{"formula": "(111)-oriented YRh3C surface", "sg": "#221", "xc": "r2SCAN meta-GGA", "remark": "on (111), nearest to Rh", "r2SCAN activation energy for H2 dissociation from the gas phase [eV]": 0.02}
{"formula": "(2-1-11)-oriented Mg7In2 surface", "sg": "#162", "xc": "r2SCAN meta-GGA", "remark": "on (2−1−11), next to Mg", "r2SCAN activation energy for H2 dissociation from the gas phase [eV]": 0.901, "E_FS(H2 dissociation, adjacent fragments, r²SCAN) [eV]": -0.24, "r2SCAN saddle-point energy for H2 dissociation [eV]": 0.90}
{"formula": "(100)-oriented Sc2BiO surface", "sg": "#129", "xc": "r2SCAN meta-GGA", "remark": "on (100), with the saddle 0.42 eV below the gas", "r2SCAN activation energy for H2 dissociation from the gas phase [eV]": 0}
{"formula": "(110)-oriented tetragonal WSi2 surface", "xc": "r2SCAN meta-GGA", "remark": "on (110), with the saddle 0.66 eV below the gas", "r2SCAN activation energy for H2 dissociation from the gas phase [eV]": 0}
{"formula": "Mn6FeZnN2", "sg": "P4/mmm", "case": "(001) surface", "xc": "r2SCAN meta-GGA", "remark": "on the MnZn side of (001), next to Mn", "r2SCAN activation energy for H2 dissociation from the gas phase [eV]": 0.33, "r2SCAN saddle-point energy for H2 dissociation [eV]": 0.33}
{"formula": "(101)-oriented PrAg8Al4 surface", "sg": "#139", "xc": "r2SCAN meta-GGA", "remark": "on the PrAg2Al2 side of (101), next to Pr", "r2SCAN activation energy for H2 dissociation from the gas phase [eV]": 0.002, "r2SCAN activation energy for dissociation of adsorbed H2 [eV]": 0.19, "r2SCAN saddle-point energy for H2 dissociation [eV]": 0.00}
{"formula": "(111)-oriented Li2CuCoO4 surface", "sg": "#10", "xc": "r2SCAN meta-GGA", "remark": "on (111), next to Co and O", "r2SCAN activation energy for H2 dissociation from the gas phase [eV]": 0.22, "r2SCAN activation energy for dissociation of adsorbed H2 [eV]": 0.33, "r2SCAN saddle-point energy for H2 dissociation [eV]": 0.22, "E_FS(H2 dissociation, adjacent fragments, r²SCAN) [eV]": -0.69}
{"formula": "(31-2)-oriented Sc4TaN5 surface", "sg": "#12", "xc": "r2SCAN meta-GGA", "remark": "on (31−2), next to N and Sc", "r2SCAN activation energy for H2 dissociation from the gas phase [eV]": 0.49, "r2SCAN activation energy for dissociation of adsorbed H2 [eV]": 0.59, "r2SCAN saddle-point energy for H2 dissociation [eV]": 0.49, "E_FS(H2 dissociation, adjacent fragments, r²SCAN) [eV]": 0.35}
{"formula": "(10-14)-oriented TiCrC2 surface", "sg": "#166", "xc": "r2SCAN meta-GGA", "remark": "on (10−14), next to C and Ti", "r2SCAN activation energy for H2 dissociation from the gas phase [eV]": 0.499, "r2SCAN activation energy for dissociation of adsorbed H2 [eV]": 0.65, "r2SCAN saddle-point energy for H2 dissociation [eV]": 0.50, "E_FS(H2 dissociation, adjacent fragments, r²SCAN) [eV]": 0.34}
{"formula": "NbPd6Ag", "sg": "P4/mmm", "case": "(001) surface", "xc": "r2SCAN meta-GGA", "remark": "on the PdAg side of (001), with the saddle 0.16 eV below the gas", "r2SCAN activation energy for H2 dissociation from the gas phase [eV]": 0}
{"formula": "(0001)-oriented ZnHfO3 surface", "sg": "#148", "xc": "r2SCAN meta-GGA", "remark": "on (0001), nearest to O and Zn", "r2SCAN activation energy for H2 dissociation from the gas phase [eV]": 0.718, "r2SCAN activation energy for dissociation of adsorbed H2 [eV]": 0.81, "r2SCAN saddle-point energy for H2 dissociation [eV]": 0.72, "E_FS(H2 dissociation, adjacent fragments, r²SCAN) [eV]": 0.13}
{"formula": "Cu2NiMn3O8", "sg": "P4332", "case": "(100) surface", "xc": "r2SCAN meta-GGA", "remark": "on (100), next to Mn and O", "r2SCAN activation energy for H2 dissociation from the gas phase [eV]": 0.59, "r2SCAN saddle-point energy for H2 dissociation [eV]": 0.59, "E_FS(H2 dissociation, adjacent fragments, r²SCAN) [eV]": -0.32}
{"formula": "(0001)-oriented Y2C electride surface", "sg": "#166", "xc": "r2SCAN meta-GGA", "remark": "on (0001), nearest to Y", "r2SCAN activation energy for H2 dissociation from the gas phase [eV]": 0.072, "r2SCAN saddle-point energy for H2 dissociation [eV]": 0.07}
{"formula": "(110)-oriented Ga2SnTe surface", "sg": "#122", "xc": "r2SCAN meta-GGA", "remark": "on (110), next to Ga and Sn", "r2SCAN activation energy for H2 dissociation from the gas phase [eV]": 0.763, "E_FS(H2 dissociation, adjacent fragments, r²SCAN) [eV]": -0.38, "r2SCAN saddle-point energy for H2 dissociation [eV]": 0.76}
{"formula": "(010)-oriented Ag2MgGeS4 surface", "sg": "#7", "xc": "r2SCAN meta-GGA", "remark": "on (010), next to Mg and S", "r2SCAN activation energy for H2 dissociation from the gas phase [eV]": 1.266, "r2SCAN activation energy for dissociation of adsorbed H2 [eV]": 1.38, "r2SCAN saddle-point energy for H2 dissociation [eV]": 1.27, "E_FS(H2 dissociation, adjacent fragments, r²SCAN) [eV]": 1.18}
{"formula": "(0001)-oriented NaMg3Al8 surface", "sg": "#156", "xc": "r2SCAN meta-GGA", "remark": "on the first side of (0001), nearest to Al and Mg", "r2SCAN activation energy for H2 dissociation from the gas phase [eV]": 0.847, "r2SCAN saddle-point energy for H2 dissociation [eV]": 0.85}
{"formula": "(100)-oriented Ag2GeTe2Se surface", "sg": "#36", "xc": "r2SCAN meta-GGA", "remark": "on (100), nearest to Ag and Ge", "r2SCAN activation energy for H2 dissociation from the gas phase [eV]": 1.428}
{"formula": "(11-20)-oriented Li8In3 surface", "sg": "#166", "xc": "r2SCAN meta-GGA", "remark": "on (11−20), next to In and Li", "r2SCAN activation energy for H2 dissociation from the gas phase [eV]": 0.38, "r2SCAN saddle-point energy for H2 dissociation [eV]": 0.38, "E_FS(H2 dissociation, adjacent fragments, r²SCAN) [eV]": -0.66}
{"formula": "(11-20)-oriented CdAlSbTe surface", "sg": "#160", "xc": "r2SCAN meta-GGA", "remark": "on (11−20), next to Al and Sb", "r2SCAN activation energy for H2 dissociation from the gas phase [eV]": 0.989, "E_FS(H2 dissociation, adjacent fragments, r²SCAN) [eV]": 0.23, "r2SCAN saddle-point energy for H2 dissociation [eV]": 0.99}
{"formula": "(010)-oriented CuIn2AsTe2 surface", "sg": "#9", "xc": "r2SCAN meta-GGA", "remark": "on (010), next to In and Te", "r2SCAN activation energy for H2 dissociation from the gas phase [eV]": 0.893, "r2SCAN saddle-point energy for H2 dissociation [eV]": 0.89, "E_FS(H2 dissociation, adjacent fragments, r²SCAN) [eV]": 0.63}
{"formula": "(111)-oriented YNiC2 surface", "sg": "#38", "xc": "the study of a molecule's splitting in DFT (r2SCAN, on a path from the gas that only a learned potential relaxed)", "remark": "on the YNi side of (111)", "r2SCAN activation energy for H2 dissociation from the gas phase [eV]": 0}
{"formula": "(0001)-oriented ZrAl4C4 surface", "sg": "#164", "xc": "r2SCAN meta-GGA", "remark": "on the second side of (0001), next to Al and C", "r2SCAN activation energy for H2 dissociation from the gas phase [eV]": 0.796, "E_FS(H2 dissociation, adjacent fragments, r²SCAN) [eV]": 0.29, "r2SCAN saddle-point energy for H2 dissociation [eV]": 0.80}
{"formula": "(112)-oriented CsHgTl3 surface", "sg": "#107", "xc": "r2SCAN meta-GGA", "remark": "on the Tl side of (112), next to Cs, Hg and Tl", "r2SCAN activation energy for H2 dissociation from the gas phase [eV]": 0.915, "r2SCAN saddle-point energy for H2 dissociation [eV]": 0.92, "E_FS(H2 dissociation, adjacent fragments, r²SCAN) [eV]": 0.45}
{"formula": "Zn2GeS4", "sg": "I-4", "case": "(001) surface", "xc": "r2SCAN meta-GGA", "remark": "on (001), next to S and Zn", "r2SCAN activation energy for H2 dissociation from the gas phase [eV]": 0.289, "r2SCAN activation energy for dissociation of adsorbed H2 [eV]": 0.36, "r2SCAN saddle-point energy for H2 dissociation [eV]": 0.29}
{"formula": "(11-2)-oriented Co3Ni7 surface", "sg": "#12", "xc": "r2SCAN meta-GGA", "remark": "on (11−2), with the saddle 0.21 eV below the gas", "r2SCAN activation energy for H2 dissociation from the gas phase [eV]": 0}
{"formula": "(110)-oriented chalcopyrite CuGaTe2 surface", "sg": "#122", "xc": "r2SCAN meta-GGA", "remark": "on (110), next to Ga and Te", "r2SCAN activation energy for H2 dissociation from the gas phase [eV]": 1.083, "E_FS(H2 dissociation, adjacent fragments, r²SCAN) [eV]": 0.58, "r2SCAN saddle-point energy for H2 dissociation [eV]": 1.08}
{"formula": "(11-20)-oriented Zn2TeSe surface", "sg": "#160", "xc": "r2SCAN meta-GGA", "remark": "on (11−20), next to Se and Zn", "r2SCAN activation energy for H2 dissociation from the gas phase [eV]": 1.113, "E_FS(H2 dissociation, adjacent fragments, r²SCAN) [eV]": 1.00, "r2SCAN saddle-point energy for H2 dissociation [eV]": 1.11}
{"formula": "(201)-oriented Gd4Ni3C5 surface", "sg": "#12", "xc": "the study of a molecule's splitting in DFT (r2SCAN, on a path from the gas that only a learned potential relaxed)", "remark": "on (201)", "r2SCAN activation energy for H2 dissociation from the gas phase [eV]": 0}
{"formula": "(100)-oriented Cu2CdSiSe2S2 surface", "sg": "#5", "xc": "r2SCAN meta-GGA", "remark": "on (100), next to Cu and S", "r2SCAN activation energy for H2 dissociation from the gas phase [eV]": 1.55, "E_FS(H2 dissociation, adjacent fragments, r²SCAN) [eV]": 1.54, "r2SCAN saddle-point energy for H2 dissociation [eV]": 1.55}
{"formula": "(0001)-oriented Y4InN3 surface", "sg": "#194", "xc": "r2SCAN meta-GGA", "remark": "on the Y side of (0001), nearest to Y", "r2SCAN activation energy for H2 dissociation from the gas phase [eV]": 0.148, "r2SCAN saddle-point energy for H2 dissociation [eV]": 0.15}
{"formula": "BaPbOTe", "sg": "C2/m", "case": "(001) surface", "xc": "r2SCAN meta-GGA", "remark": "on (001), next to Ba and O", "r2SCAN activation energy for H2 dissociation from the gas phase [eV]": 1.047, "r2SCAN activation energy for dissociation of adsorbed H2 [eV]": 1.12, "r2SCAN saddle-point energy for H2 dissociation [eV]": 1.05}